1. Cd5OS4 (I-4m2), Te substituting for S (site 2 of 2), 1 in 12: DFT-HSE06 cell length a 4.114 angstrom, lattice constant c 28.10 angstrom, average nearest-neighbor distance at the 4-coordinate dopant site 2.762 angstrom, lattice volume change on a per-atom basis 2.219 %
2. In₃Te (R3̄m, No. 166): DFT-r2SCAN cell length a 4.187 angstrom, lattice constant c 23.28 angstrom
3. HfZr2MoC4 (P-1): DFT-r2SCAN cell length a 3.247 angstrom, unit-cell parameter b 5.615 angstrom, lattice constant c 5.630 angstrom
4. Co₃Ni (P6₃/mmc, No. 194): DFT-PBEsol cell length a 4.916 angstrom, lattice constant c 3.969 angstrom
5. Zr5CoSb3 (P63/mcm), Cu substituting for Co, 1 in 4: DFT-r2SCAN cell length a 8.620 angstrom, lattice constant c 5.793 angstrom, average nearest-neighbor distance at the 8-coordinate dopant site 2.750 angstrom, lattice volume change on a per-atom basis 0.171 %
6. Zr₃Ti₃NbN₇ (R3m, No. 160): DFT-r2SCAN cell length a 3.120 angstrom, lattice constant c 53.63 angstrom
7. cubic perovskite BaNbO₃ (Pm3̄m, No. 221), niobium-site germanium (GeNb), Ge doping level: 25%: DFT-r2SCAN cell length a 4.056 angstrom, average nearest-neighbor distance at the 6-coordinate dopant site 1.947 angstrom, lattice volume change on a per-atom basis -3.216 %
8. RbGaF3 (P1): DFT-HSE06 cell length a 4.658 angstrom, unit-cell parameter b 6.870 angstrom, lattice constant c 7.031 angstrom
9. Sc2RuNi (Fm-3m), Lu substituting for Sc, 1 in 16: DFT-r2SCAN cell length a 6.354 angstrom, average nearest-neighbor distance at the 8-coordinate dopant site 2.786 angstrom, lattice volume change on a per-atom basis 0.796 %
10. CaCuO2 (P4/mmm), Cd substituting for Cu, 25% Cd: DFT-r2SCAN cell length a 3.936 angstrom, lattice constant c 3.151 angstrom, average nearest-neighbor distance at the 4-coordinate dopant site 2.134 angstrom, lattice volume change on a per-atom basis 5.012 %
11. ordered CdS₀.₄Se₀.₆ (Cm, No. 8), cadmium-site aluminum (AlCd) (site 4 of 5), 1-in-15 replacement: DFT-r2SCAN cell length a 7.379 angstrom, unit-cell parameter b 4.263 angstrom, lattice constant c 17.49 angstrom, average nearest-neighbor distance at the 4-coordinate dopant site 2.343 angstrom, lattice volume change on a per-atom basis -0.627 %
12. Cd₄MnS₅ (I4̄, No. 82): DFT-r2SCAN cell length a 9.197 angstrom, lattice constant c 5.818 angstrom